Simulation summary

Formula & Symmetry & Method & Result \\
\hline
NpFr$_3$Cl$_6$ & C2/m & r²SCAN+U & distance between the nearest neptunium and chlorine atoms 2.75 Å; distance between the nearest francium and chlorine atoms 3.44 Å \\
FeVTi$_2$ & P4/mmm & r²SCAN & distance between the nearest titanium and iron atoms 2.59 Å; distance between the nearest titanium and vanadium atoms 2.72 Å \\
Sr3Ni4Sn4 & I-43m & r²SCAN & distance between the nearest nickel and tin atoms 2.54 Å; distance between the nearest strontium and tin atoms 3.25 Å \\
In$_4$TaTi$_5$ & P4/mmm & r²SCAN & distance between the nearest titanium and tantalum atoms 2.92 Å; In–In nearest-neighbor distance 2.97 Å; Ti–Ti nearest-neighbor distance 2.97 Å \\
Al$_3$NiLa$_3$Ge$_2$ & P$\bar{6}$2m & r²SCAN & distance between the nearest nickel and aluminum atoms 2.70 Å; distance between the nearest lanthanum and nickel atoms 2.92 Å; distance between the nearest aluminum and germanium atoms 2.94 Å \\
AgBa$_2$Sb & Amm2 & r²SCAN+rVV10 & distance between the nearest silver and antimony atoms 3.10 Å; distance between the nearest barium and silver atoms 3.52 Å; distance between the nearest barium and antimony atoms 3.52 Å \\
PaGeO4Cl & C2/m & r²SCAN & distance between the nearest germanium and oxygen atoms 1.73 Å; distance between the nearest protactinium and oxygen atoms 2.09 Å; distance between the nearest protactinium and chlorine atoms 2.82 Å \\
GdTlSiSe$_4$ & P2$_1$ & r²SCAN+rVV10 & distance between the nearest silicon and selenium atoms 2.25 Å; distance between the nearest gadolinium and selenium atoms 2.92 Å; distance between the nearest thallium and selenium atoms 3.28 Å \\
InScCs$_2$Te$_4$ & Fddd & r²SCAN+rVV10 & distance between the nearest scandium and tellurium atoms 2.78 Å; distance between the nearest indium and tellurium atoms 2.80 Å; distance between the nearest cesium and tellurium atoms 4.01 Å \\
NpCs$_3$O$_2$Cl$_4$ & C2/c & r²SCAN+rVV10 & distance between the nearest neptunium and oxygen atoms 1.82 Å; distance between the nearest neptunium and chlorine atoms 2.76 Å; distance between the nearest cesium and oxygen atoms 3.03 Å \\
Li6CuB4O10 & P-1 & r²SCAN+U & distance between the nearest boron and oxygen atoms 1.34 Å; distance between the nearest lithium and oxygen atoms 1.89 Å; distance between the nearest copper and oxygen atoms 1.95 Å \\
PaBa$_2$Na$_3$S$_6$ & C2/m & r²SCAN+rVV10 & distance between the nearest protactinium and sulfur atoms 2.65 Å; distance between the nearest sodium and sulfur atoms 2.85 Å; distance between the nearest barium and sulfur atoms 3.08 Å \\
GaInAg$_2$La$_4$ & R$\bar{3}$m & r²SCAN & distance between the nearest lanthanum and gallium atoms 3.18 Å; distance between the nearest lanthanum and silver atoms 3.23 Å; distance between the nearest lanthanum and indium atoms 3.39 Å \\
Sn$_2$In$_3$PtBa$_3$ & P$\bar{6}$2m & r²SCAN & distance between the nearest platinum and indium atoms 3.09 Å; distance between the nearest indium and tin atoms 3.20 Å; distance between the nearest barium and platinum atoms 3.21 Å \\
Bi$_2$CdSr & I4/mmm & r²SCAN+rVV10 & distance between the nearest cadmium and bismuth atoms 3.03 Å; Bi–Bi nearest-neighbor distance 3.26 Å; distance between the nearest strontium and bismuth atoms 3.47 Å \\
Bi$_2$SeCl$_2$ & C2/m & r²SCAN+rVV10 & distance between the nearest bismuth and chlorine atoms 2.73 Å; distance between the nearest bismuth and selenium atoms 2.79 Å \\